DFT results

PBEsol predicts that Ru2PAs [Pmn21] has a volume of 14.0 Å³/atom.